At the r2SCAN level, Sc3Cu4Ga4 (space group Immm) shows a nearest neighbours (Cu–Ga) of 2.43 Å and a nearest neighbours (Sc–Ga) of 2.87 Å.